DFT results

amorphous InGaZnO4 (cooled at 270 K/ps), In atom (bonded to 6 O; 2.71 Å from the defect) at interstitial H (charge -1; as a hydroxyl; nearest metals Zn at 2.2 Å, Zn at 2.3 Å, In at 2.5 Å, In at 2.6 Å and In at 2.7 Å) by r²SCAN (remark: not checked against measurements; a learned potential made the glass; metals trap two of the electrons, and in HSE06 such forms are almost never as stable as charge +1; includes a lasting rearrangement of the glass; without the cell's charged background, about 0.2 eV higher per unit of positive charge; with the core hole its sign may differ) → initial-state In 1s binding-energy shift (relative to its element's mean in the defect-free film) -0.26 eV, initial-state In 1s binding-energy shift (relative to the same atom without the defect) -0.16 eV